With r2SCAN+rVV10, we obtain for P42/nmc tetragonal HfO2, Ba on 3.12% of cation sites, compensating O vacancies on 1.56% of O sites (polar-phase (001) in-plane lattice, ε∥ = +1%, this phase in its lowest-energy epitaxial orientation, single quasirandom Hf31BaO63 supercell) (remark: the tetragonal cell is distorted, and is tetragonal only on average) a Z*(Ba), mean of 2.81 e, a Z*(Hf), mean of 5.19 e and a Z*(O), mean of -2.60 e.